With SCAN, we obtain for orthorhombic BaSrZr₂O₆ [#38] (remark: doubtful) a hole effective mass (harmonic mean over directions) of 1.357 m_e.
With DFT-PBEsol, we obtain for rhombohedral KInS₂ [#166] (-0.75% biaxial strain in the (0001) plane) a hole effective mass (harmonic mean over directions) of 0.644 m_e, an E(ε) − E(0) of 0.940 meV per atom and an average in-plane stress (σ_xx + σ_yy)/2 (tensile > 0) of -0.817 GPa.
Calculations on AgPO3 [R3m] with DFT-PBE yield a hole effective mass (harmonic mean over directions) of 3.047 m_e.
Calculations on rhombohedral Ba₂BiTaO₆ (+2% biaxial strain in the (0001) plane) with DFT-PBEsol (remark: doubtful) yield a hole effective mass (harmonic mean over directions) of 0.455 m_e.